- Si(100)(2×1) with 0.5 ML OH and 0.5 ML H paired on each dimer, with OH confined to one side of the row, C atom (bonded to 3 H and C; one of 2 alike) of intact adsorbed AlMe2(OiPr), surface coverage 0.85 nm⁻²: PBEsol ΔSCF on r2SCAN+rVV10 geometries (remark: its lab check passed, but had no case like this) E$_B$(C 1s) (adsorbate-free surface E$_{vac}$ = 0, calibrated to one experimental line) 288.98 eV
- the aqueous cleavage of the Si-Si bond of SiH(SiH3)2-SiH3 (a cluster model of silicon) by water (helped by F⁻), 3 further explicit waters, etchant at 1 mol/L, associative path: LC-ωPBE-D3(BJ)/SMD//B3LYP-D4 (remark: this method missed its lab check) Δ‡G at 25 °C (greatest increase from the reactants or any preceding local minimum) 139.2 kJ/mol, log10 of the pseudo-first-order Eyring rate constant per bond in s⁻¹ at 25 °C and 1 mol/L etchant -11.6
- SrO-terminated tetragonal SrTiO$_3$(001), hydroxylated with 3.3 two-Sr-bridging OH and 3.3 lattice OH per nm², with H$_2$S adsorbed, coverage 0.83 × 10¹⁴ cm⁻², molecular state: HSE06-D3//r2SCAN+rVV10 (remark: not checked against measurements; the real surface's reconstruction is left out; the surface is metastable, as it has a lower form; at best metastable, as a reacted form is lower in r2SCAN+rVV10) adsorption energy (negative if bound) -0.73 eV
- Si-for-C substitution in the near-interface region of the SiO$_2$/4H-SiC(11-20) stack, 0.3 Å into the 4H-SiC from interface 2, at a site bonded to 1 O + 3 Si: DFT-r2SCAN (remark: one site in one model; a metastable level in HSE06; includes a wider rearrangement of the stack; its depth differs with its charge; the same calculation in HSE06 missed its lab check) thermodynamic transition level ε(-1/-2) relative to the 4H-SiC valence band maximum 2.38 eV
- rutile GeO2 (P42/mnm), F on O's site next to a vacancy of Ge, charge -2, spin 1/2, about Cs symmetry, nucleus: O with 2 Ge at 1.91 Å, with the most spin: r2SCAN on HSE06 geometries oxygen-17 quadrupole coupling constant (QCC) -11.0 MHz, ∫(ρ↑ − ρ↓) dV over the atom's Voronoi cell 0.779 electrons
- HfO$_2$ with the monoclinic P21/c structure, Ga acceptors on 18.8% of the cation sublattice, O-site vacancies (4.69%) providing charge compensation, zero stress, one Hf$_{26}$Ga$_6$O$_{61}$ special quasirandom structure (SQS): HSE06 on r2SCAN+rVV10 geometries (remark: not checked against measurements) energy relative to the polar orthorhombic Pca2_1 phase -91.4 meV per formula unit
- surface-bound SiHN(CH$_3$)$_2$ on silicon-terminated CoSi$_2$(111): optB88-vdW//rev-vdW-DF2 (remark: the same calculation in rev-vdW-DF2 missed its lab check) formation energy relative to CH$_4$(g), NH$_3$(g), SiH$_4$(g) and H$_2$(g) 0.32 eV
- reaction [TiOF(OH)$_3$]²⁻ + HF ⇌ [TiOF$_2$(OH)$_2$]²⁻ + H$_2$O in aqueous solution: ωB97M-V/SMD//B3LYP-D4 with 12 explicit outer waters plus a DLPNO-CCSD(T) correction found without them (remark: not checked against measurements, and ωB97M-V/SMD's mean absolute error on binding constants is 1.8 log units) logarithm of the equilibrium constant (log_10 K) at 25 °C 8.4
- SiH$_3$N(CH$_3$)$_2$_ads → SiH$_2$N(CH$_3$)$_2$_ads + H_ads on silicon-terminated Mo$_5$Si$_3$(110): RPBE//rev-vdW-DF2 (remark: not checked against measurements) reaction energy for separately adsorbed reactants and products -0.73 eV
- wz-AlN:Zn,Hf with 12.5% Zn and 12.5% Hf as percentages of all cation sites, zero external stress, single Al$_{36}$Zn$_6$Hf$_6$N$_{48}$ SQS cell, concerted ferroelectric switching via layered hexagonal geometry: DFT-PBEsol (remark: the same calculation in r2SCAN+rVV10 missed its lab check; real films switch at far lower fields) intrinsic coercive field from the maximum slope of the switching path, forward 17.8 MV/cm, ideal coercive field from the steepest point of the switching energy profile, backward 18.3 MV/cm
- gas-phase dissociative electron attachment e⁻ + AlCl3(NHMe2) → AlCl2(NHMe2)⁻ + Cl: PBE0-D3(BJ)//ωB97X-D3(BJ) (remark: not checked against measurements) reaction threshold energy from thermochemistry at 0 K 4.03 eV
- the gas-phase reaction HfCl3(NHEt) → HfHCl3 + HN=CHMe: r2SCAN-D4//PBE0-D3(BJ) (remark: not checked against measurements) reaction enthalpy at 298 K 226.1 kJ/mol